- C on O's site in a stack of monoclinic HfO2(010) between TiN(001) electrodes with 7.5 more O per nm², mixed Hf/Ti site (1 Hf, 1 Ti), 1.0 Å from the electrode's outermost plane at interface 1, 9.4×10¹³ cm⁻²: LAK (remark: one site in one model; the defect moves or rebonds away from this site; only its sign was checked against measurements) ΔΦB,n (> 0 when the effective work function increases) -0.13 eV
- N vacancy in a stack of orthorhombic Hf0.5Zr0.5O2 between TiN(111) electrodes, in the electrode, 1.2 Å from interface 1, coordinated by 6 Ti, 6.3×10¹³ cm⁻²: DFT-PBEsol (remark: one site in one model; the oxide holds a little charge at the Fermi level; only its sign was checked against measurements) ΔΦB,n (> 0 when the effective work function increases) 0.00 eV
- La on Hf's site in a stack of amorphous HfO2 between Ti3AlC(001) electrodes, 2.7 Å from the electrode's outer plane at interface 1, at a site bonded to 1 Al + 5 O, 7.2×10¹³ per cm²: DFT-HSE06 (remark: one site in one model; run without spin; only its sign was checked against measurements) ΔΦB,n (> 0 when the effective work function increases) 0.13 eV